Simulation summary

formula & space group & case & functional & lattice constant a [Å] & lattice constant c [Å] & density [g/cm³] & mean distance to the nearest neighbour [Å] & shortest distance from Ag to its first shell of neighbours [Å] & longest distance from Ag to its first shell of neighbours [Å] \\
\hline
Ag3 Pt4 Sn1 & No. 139 & +2.4% (110) biaxial strain & DFT-r2SCAN & 4.143 & 15.78 & 15.01 & 2.834 & 2.825 & 2.997 \\